Calculations on the reaction H(g) + NH2* → NH* + H2(g) (abstraction by a radical) at a surface Si atom on 4H-polytype SiC(11-20) otherwise covered by H (neighbouring C atom carrying H, lateral cell area 1.07 nm²) with r2SCAN+rVV10 (remark: not checked against measurements) yield an adsorption energy before reaction (negative if bound) of -0.11 eV, a reaction energy (from the separated reactants to the separated products) of 0.11 eV, a reaction energy (from the separated reactants to the adsorbed products, before desorption) of 0.06 eV and a desorption energy of the gaseous product of 0.05 eV.

With transition-state theory on r2SCAN+rVV10, we obtain for the reaction [C6H13S]* + MoCl5 → Cl* + [C6H13S]MoCl4 at a full inhibitor layer of hexanethiol (bound by HexSH → C6H13S* + ½ H2; 5.6 per nm²) on clean (100)-oriented TiN surface (1.78 nm² surface unit cell, gas-phase pressure of 10 Pa) (remark: not checked against measurements; a higher saddle may lie on the way; from a constrained structure, not a true saddle; the adsorbed precursor is ionized, so this holds only at about one per cell; with estimated vibrations) a log10 of the net rate per site in s⁻¹, ignoring competing reactions (250 °C) of -15.2, a log10 of the net rate per site in s⁻¹, ignoring competing reactions (400 °C) of -12.2 and a log10 of the net rate per site in s⁻¹, ignoring competing reactions (550 °C) of -10.3.

With r2SCAN+rVV10, we obtain for the reaction Ge-O + H2O → Ge-OH + H-O of one molecule with one Ge-O bond in amorphous GeO2 (at one 1.76 Å bond picked as typical, with the attacked Ge bonded to 4 O, and the leaving O to 2 Ge at an angle of 126° to the bond) (remark: not checked against measurements; a learned potential made the glass; other bonds change too) an energy of the molecule beside the bond before it reacts (relative to the free gas and the empty glass) of -0.75 eV.

With PBE0-D3(BJ)/SMD//B3LYP-D4, we obtain for the aqueous cleavage of the Si-H bond of SiH(GeH3)2-H (a cluster model of SiGe) by OH⁻ (3 further explicit waters, etchant at 1 mol/L, associative path) (remark: this method missed its lab check) a Gibbs energy barrier at 25 °C (largest rise from the reactants or any minimum reached first) of 70.4 kJ/mol and a log10 of the Eyring rate per bond in s⁻¹ (25 °C, 1 mol/L of etchant) of 0.5.

With r2SCAN on r2SCAN+rVV10 geometries, we obtain for a surface Mo atom (bonded to O and 10 Mo, and to O of the adsorbate; 1.1 Å below the adsorbate-free surface's top heavy atom) beside intact adsorbed MeOH on Mo(110), with half a layer of O in threefold hollows (2×1) (coverage 0.89 per nm²) a Bader charge of Mo (ground state) of 0.51 e and a Bader charge of Mo (with the core hole, counting its charge) of 0.07 e.

Calculations on the gas-phase dissociative electron attachment e⁻ + IrCp(cod) → Ir(cod) + Cp⁻ (cod: 1,5-cyclooctadiene) with B2GP-PLYP-D3(BJ)//ωB97X-D3(BJ) (remark: not checked against measurements) yield a thermochemical threshold energy at 0 K of 3.38 eV.

Calculations on BaAl2Si2 (Cmcm, No. 63) (at the r2SCAN equilibrium geometry, lattice constants ordered a < c < b) with HSE06 + Boltzmann transport with a constant mean free path (remark: the same calculation in r2SCAN missed its lab check) yield an apparent carrier density from the size of the mean Hall coefficient at 295 K of 0.572 ×10²² cm⁻³ and a Hall mobility at 295 K per nm of mean free path of 1.75 cm²/(V s).

With ωB97M(2)//PBE0-D3(BJ), we obtain for the gas-phase reaction NbO(OtBu)3 → NbO(OtBu)2 + OtBu (remark: not checked against measurements) a bond dissociation enthalpy at 298 K of 468.6 kJ/mol.

Calculations on the reaction CH3CH2OH* → CH3CH2O* + H* on Ru(0001) precovered with 1.3 PhEt per nm² (1.59 nm² cell, PhEt: ethylbenzene) with RPBE//rev-vdW-DF2 yield a reverse activation barrier from the separately adsorbed products of 1.38 eV.

Calculations on wurtzite AlN with In on 33.3% of the cation sites ((0001) film at 0% biaxial strain, one quasi-random Al32In16N48 cell, uniform polarization reversal through the layered hexagonal structure) with r2SCAN+rVV10 (remark: not checked against measurements) yield a switching barrier of 522.9 meV per formula unit, an energy of the reversed state relative to the start, with the dopants left in place of -0.2 meV per formula unit and a spontaneous polarization (half the charge switched along c) of 125.7 μC/cm².

With ωB97M-V//ωB97X-D3(BJ), we obtain for C2F3⁻(g) → CF2C(g) + F⁻(g) (parent molecule: trifluorovinyl radical) (remark: not checked against measurements) a dissociation energy at 0 K of 3.50 eV.

With PBEsol ΔSCF on r2SCAN+rVV10 geometries, we obtain for a Si atom (in ClH2Si; bonded to 2 H and Cl, and to N of the surface) of reacted SiH2Cl2 (split into ClH4NSi (with NH2 from the slab, with no bond to the surface) and Cl (on Si)) on Si(100)(2×1) with 0.5 ML NH2 and 0.5 ML H paired on each dimer, with NH2 confined to one side of the row (surface coverage 0.85 nm⁻²) (remark: its lab check passed, but had no case like this; other products may be lower) a core-level Si 2p3/2 binding energy (from the vacuum level of the adsorbate-free surface, calibrated to one measured line) of 106.03 eV and a core-level Si 2p3/2 binding-energy shift (relative to the substrate's own line) of 2.65 eV.

Calculations on wurtzite-type Al0.67Sc0.33N with boron substituted on 16.7% of the cation sites ((0001) film, -1% epitaxial strain, one Al24Sc16B8N48 SQS supercell) with r2SCAN+rVV10 (remark: this method missed its lab check) yield an electromechanical coupling kt² of 12.5 %.

With rev-vdW-DF2, we obtain for CH2CN adsorbed on Al/Co-terminated CoAl(110) a C-N bond length within the adsorbate of 1.34 Å.

With ωB97M-V//ωB97X-D3(BJ), we obtain for the gas-phase reaction MoO2Br2 + Si(OH)2(OSiH3)2 → MoO(OSi(OH)(OSiH3)2)(OH)Br2 (second reactant: a molecular model of a geminal silanol; surface modeled: silica) a Eckart tunneling factor at the highest transition state (100 °C) of 4.3, a Eckart tunneling factor at the highest transition state (200 °C) of 2.3, a Eckart tunneling factor at the highest transition state (300 °C) of 1.8 and a Eckart tunneling factor at the highest transition state (400 °C) of 1.5.

With LAK on r2SCAN geometries, we obtain for an O atom (bonded to 2 In and 1 Ga; 3.07 Å from the defect) at an O vacancy (charge +2; the missing O was bonded to 1 In, 2 Ga and 1 Zn; nearest metals Ga at 2.2 Å, Ga at 2.2 Å, In at 2.3 Å, Zn at 2.7 Å and In at 3.3 Å) in amorphous InGaZnO4 (remark: such values missed their lab check; a learned potential made the glass) a quadrupole coupling C_Q of ¹⁷O of 2.52 MHz.

Calculations on ferroelectric orthorhombic (Pca2_1) HfO2 with 1.56% uncompensated oxygen vacancies (per O site) ((111) layer strained -2% along both in-plane axes, Hf32O63 cell, single ferroelectric domain, long axis labeled 1, polarized along axis 3 relative to the fluorite structure) with r²SCAN (remark: not checked against measurements) yield a piezoelectric constant d33,f of a clamped film (along its normal) of -2.51 pm/V.

With ωB97M-V//ωB97X-D3(BJ), we obtain for the gas-phase dissociative ionization e⁻ + MoO(OH) → MoO⁺ + OH + 2 e⁻ (remark: not checked against measurements; a ground state's spin is unsure) a thermochemical threshold energy at 0 K of 12.49 eV.

With r2SCAN+rVV10, we obtain for the reaction SiHCl3(g) → SiHCl2* + Cl* (dissociative adsorption) at the two atoms of one dimer (bare Ge and bare Ge) on otherwise H-terminated Si(001)-(2×1) (2.36 nm² supercell) (remark: not checked against measurements) an adsorption energy before reaction (negative if bound) of -0.40 eV and a reaction energy (from the separated reactants to the product) of -1.71 eV.

With PBEsol ΔSCF on r2SCAN+rVV10 geometries, we obtain for an O atom (bonded to C and Al; accepting 2 H bonds from N) of intact adsorbed AlMe2(OiPr) on NH2-terminated AlN(0001) with NH3 replacing NH2 on one in four of the top Al atoms (surface coverage 1.00 nm⁻²) (remark: its lab check passed, but had no case like this; the slab has an unscreened polarization field; the slab's own field lowers the top's lines by roughly 0.55 eV against the substrate's) a core-level O 1s binding energy (from the vacuum level of the adsorbate-free surface, calibrated to one measured line) of 535.00 eV.

Calculations on the reaction HF(g) → F(surface) + 1/2 H2(g) on initially bare NiSi(010), in the setting Pnma, whose b is the shortest axis, after adsorbing 7.1 F per nm² (1.13 nm² cell) with r2SCAN+rVV10 (remark: not checked against measurements; a rebuilt layer, which a real surface needn't reach; the starting surface has a lower form) yield a mean reaction energy (from zero up to this coverage) of -1.69 eV.

Calculations on the reaction cyclo[CH(SiH2)CHCHCHCH]* → (Cp)* + SiH2* on Si-terminated ZrSi2(021) (axes c < a < b) with optB88-vdW//rev-vdW-DF2 (remark: not checked against measurements) yield a reaction energy (each species adsorbed separately) of -0.24 eV.

Calculations on the reaction Ni(NH3)2* + 2 Cl* → Ni vacancy + NiCl2(NH3)2(g) at a top Ni atom (originally bonded to 5 Cl) on NiCl2(10-14) slab (1.44 nm² supercell) with rev-vdW-DF2//r2SCAN+rVV10 (remark: not checked against measurements; another spin state is close in energy) yield a desorption energy of the etch product of 1.95 eV.

Calculations on the gas-phase dissociative ionization e⁻ + GeMe2Et → GeMe2 + C2H5⁺ + 2 e⁻ with B2GP-PLYP-D3(BJ)//ωB97X-D3(BJ) (remark: not checked against measurements; a structure keeps a stray imaginary mode) yield a thermochemical threshold energy at 0 K of 9.99 eV.

With transition-state theory with Eckart tunneling on PW6B95-D3(BJ)//ωB97X-D3(BJ), we obtain for the oxidative addition Ru(CH2CHCHCH2)(CO)2(g) + HCl(g) → RuH(CH2CHCHCH2)Cl(CO)2(g) (remark: the same calculation in ωB97M-V missed its lab check on rates; part of the path wasn't followed, so the barrier may be higher; overstated, as the saddle lies below the reactants; may be far slower at low pressure) a log10 of the rate constant in cm³ molecule⁻¹ s⁻¹ (100 °C, high-pressure limit) of -11.9, a log10 of the rate constant in cm³ molecule⁻¹ s⁻¹ (200 °C, high-pressure limit) of -12.2, a log10 of the rate constant in cm³ molecule⁻¹ s⁻¹ (300 °C, high-pressure limit) of -12.4 and a log10 of the rate constant in cm³ molecule⁻¹ s⁻¹ (400 °C, high-pressure limit) of -12.5.

With r2SCAN+rVV10, we obtain for the etch step *AlF + *F → AlF2(g) (the Al is an adatom, and takes F from the terrace) on RuAl(110) with 9.0 F per nm² on its terrace (1.00 nm² cell) (remark: its electronic state is in doubt; r2SCAN+rVV10's magnetism here may be an artefact; the open-shell product is less sure) a zero-point correction to the reaction energy (to the separated products) of -0.04 eV.

Calculations on substitutional hydrogen on an oxygen site, H_O, in amorphous indium gallium zinc oxide (In:Ga:Zn = 3:1:2) (mean of the values at the individual sites) with HISS (remark: a learned potential made the glass; not checked against measurements; in r2SCAN it would probably ionise first at some sites) yield a lowest single-hop barrier (charge +1, from H on metal to a hydroxyl) of 1.44 eV and a lowest single-hop barrier (charge +1, H moves among the metals) of 1.61 eV.

With LAK on r2SCAN geometries, we obtain for an O atom (bonded to 2 In, 1 Ga and 1 Zn; 3.43 Å from the defect) at an O vacancy (charge +2; the missing O was bonded to 2 In and 2 Zn; nearest metals Zn at 2.0 Å, In at 2.4 Å, In at 2.4 Å, Zn at 3.0 Å and Ga at 3.4 Å) in amorphous In-Ga-Zn oxide (In:Ga:Zn = 1:1:2) (remark: such values missed their lab check; a learned potential made the glass; includes a lasting rearrangement of the glass) a quadrupole coupling C_Q of ¹⁷O of 2.41 MHz.

With ωB97M-V//ωB97X-D3(BJ), we obtain for the exchange reaction Ga(CH3)3(g) + SiH2Cl2(g) → Ga(CH3)2Cl(g) + SiH2ClCH3(g) a Eckart tunneling factor at the highest transition state (100 °C) of 1, a Eckart tunneling factor at the highest transition state (200 °C) of 1, a Eckart tunneling factor at the highest transition state (300 °C) of 1 and a Eckart tunneling factor at the highest transition state (400 °C) of 1.

With rev-vdW-DF2, we obtain for dissociation of adsorbed Si2H6 into SiH3SiH2* and H* on Si-terminated C54 TiSi2(111) (remark: not checked against measurements) a reaction energy (each species adsorbed separately) of -0.33 eV.

With PBEsol ΔSCF on r2SCAN+rVV10 geometries, we obtain for a Ru atom (in C5H5Ru; bonded to 5 C, and to 3 O of the surface) of the adsorbed product of the step O-H* + RuCp2 → O-Ru(C5H5)* + CpH on hydroxyl-covered (0001) face of alpha-Al2O3 bearing 15.3 bridged OH groups per square nanometre (surface coverage 0.73 nm⁻²) (remark: its lab check passed, but had no case like this; its calibration, in a metal, may not carry over; the product may have lower forms; less sure for a transition metal in a compound) a core-level Ru 3d5/2 binding energy (from the vacuum level of the adsorbate-free surface, calibrated to one measured line) of 284.27 eV.

With r²SCAN, we obtain for a Ga atom (bonded to 5 O; 3.56 Å from the defect) at an O vacancy holding one H (charge -1; as H on metal; the missing O was bonded to 3 Ga; nearest metals Ga at 2.1 Å, Ga at 2.2 Å, Ga at 2.3 Å, Ga at 3.1 Å and Ga at 3.7 Å) in amorphous In-Ga-O with In:Ga = 1:5 (remark: such values missed their lab check; a learned potential made the glass; metals trap two of the electrons, and in HSE06 such forms are almost never as stable as charge +1; includes a lasting rearrangement of the glass) a quadrupole coupling C_Q of ⁷¹Ga of 20.0 MHz and a field-gradient asymmetry η of 0.82.